Calculated properties

| Compound | Space group | System | Theory | Remark | Result |
|---|---|---|---|---|---|
| gaseous Ru(PF3)4 | - | name: tetrakis(trifluorophosphine)ruthenium | B2GP-PLYP-D3(BJ)//ωB97X-D3(BJ) | not checked against measurements | vertical ionization potential 8.83 eV; adiabatic ionization energy (AIE) 7.82 eV; EA (vertical) 1.99 eV; adiabatic electron affinity 3.00 eV; VDE of the anion 4.12 eV |
| bare TiN(100) | - | inhibitor layer of 1,2-ethanedithiol (bound by ethanedithiol → C2H5S2* + ½ H2), 1.78 nm² cell | RPBE//r2SCAN+rVV10 | r2SCAN+rVV10 missed its lab check on layers' densities and losses | ΔE per molecule added, θ = 0 → 0.6 nm⁻² -0.74 eV; ΔE per molecule added, θ = 0.6 → 1.1 nm⁻² -0.80 eV; ΔE per molecule added, θ = 1.1 → 1.7 nm⁻² -0.64 eV; ΔE per molecule added, θ = 1.7 → 2.2 nm⁻² -0.59 eV; ΔE per molecule added, θ = 2.2 → 2.8 nm⁻² -0.20 eV; ΔE per molecule added, θ = 2.8 → 3.4 nm⁻² 0.20 eV |
| Si(OEt)4 adsorbed on Mo(110), with half a layer of O in threefold hollows (2×1) | - | coverage 0.89 per nm², intact | r2SCAN+rVV10 | at best metastable, as a reacted form is lower in r2SCAN+rVV10 | net charge of the adsorbed species by Bader partitioning 0.02 e; ΔΦ_ads -1.17 eV |
| 3-monolayer MoS2 film with AbA–BcB–CaC stacking order | - | sites lettered from the bottom, anions in capitals | HSE06 on r2SCAN+rVV10 geometries | not checked against measurements | calculated band-gap energy 1.6 eV |
| Cu (copper) | Fm-3m, #225 | self-supporting film (orientation (100), thickness 5.01 nm), 28 atomic layers | r²SCAN | - | N(E_F) 0.285 states/(eV atom) |
| dissociative electron attachment to gas-phase CF3OCHF2 yielding F⁻ and CF3OCHF | - | parent molecule: difluoromethyl trifluoromethyl ether | CCSD(T)//ωB97X-D3(BJ) | not checked against measurements | minimum energy thermochemically required for the reaction at 0 K 1.93 eV |
| amorphous multicomponent oxide with In, Ga and Zn cations in a mole ratio of 3:2:1 | - | Ga atom (bonded to 4 O; 2.87 Å from the defect) at interstitial H (charge -1; as H on metal; nearest metals Zn at 1.8 Å, In at 1.9 Å, Ga at 2.9 Å, Zn at 3.1 Å and In at 3.1 Å) | LAK on r2SCAN geometries | such values missed their lab check; a learned potential made the glass; usually not the lowest form at this charge | C_Q(⁷¹Ga) 28.6 MHz |
| process FeI2(g) + e⁻ → FeI(g) + I⁺(g) + 2e⁻ | - | - | CCSD(T)//ωB97X-D3(BJ) | not checked against measurements; includes a large, rough spin-orbit shift; a ground state's spin is unsure | minimum energy thermochemically required for the reaction at 0 K 13.60 eV |
| sapphire (alumina) | - | C-for-Al substitution, charge +1, C relaxed off the site, no free-carrier scattering, 1e20 defects/cm³ | r2SCAN + T-matrix and Boltzmann transport | this method missed its lab check on dopants that give free carriers | mean phonon-defect scattering rate at 2 THz (mass perturbation only) 0.021 ns⁻¹; mean phonon-defect scattering rate at 3 THz (mass perturbation only) 0.11 ns⁻¹; mean phonon-defect scattering rate at 4 THz (mass perturbation only) 0.35 ns⁻¹; mean phonon-defect scattering rate at 6 THz (mass perturbation only) 2.1 ns⁻¹; mean phonon-defect scattering rate at 8 THz (mass perturbation only) 9.9 ns⁻¹; mean phonon-defect scattering rate at 12 THz (mass perturbation only) 17 ns⁻¹ |
| bare monoclinic HfO2(-111) | - | Hf atom (in C6H18HfN3; bonded to 3 N, and to 3 O of the surface) of the adsorbed product of the step Hf(NMe2)4 → Hf(NMe2)3* + NMe2*, coverage 0.76 per nm² | r2SCAN+rVV10 | the product may have lower forms | min. Hf-N bond distance 2.03 Å; maximum Hf–N bond length 2.20 Å; shortest Hf–O bond length to the surface 1.97 Å; longest Hf–O(surf) bond length 2.37 Å; vertical distance above the highest heavy atom of the adsorbate-free surface 1.1 Å |
| CuAl | C2/m | (110) surface, outer planes as cut: Cu/Al/Cu/Cu at depths of 0.0/0.4/0.6/1.0 Å, axes: 12.1 × 4.1 × 6.9 Å | r2SCAN+rVV10//rev-vdW-DF2 | not checked against measurements | surface energy γ (at mid-range chemical potentials) 2.0 J/m² |
| reaction Ru(CH2CHCHCH2)(PhEt)* + O* → Ru(CH2CHCCH2)(PhEt)* + OH* on Ru(10-15) | - | PhEt: ethylbenzene | rev-vdW-DF2 | - | length of the breaking C-H bond in the transition state 1.50 Å; H-O bond length in the transition state (forming bond) 1.28 Å; transition-state imaginary-mode wavenumber with immobile slab atoms, sign dropped 1661 cm⁻¹; q_Bader(ads) at the TS -1.28 e; ZPE correction to E_a,fwd -0.16 eV |